Simulation summary

Calculations on a Si dangling bond (backed by two C and one O) near the interface of SiO2 on 3C-SiC(001) (0.8 Å into the 3C-SiC from interface 1, total charge 0, reaction: Si• + H2O → Si-OH + H) with RPBE (remark: one path at one site in one model; the bonds that change differ from those named; the products have a lower arrangement; not checked against measurements) yield a ΔE = E_final − E_initial of 2.17 eV.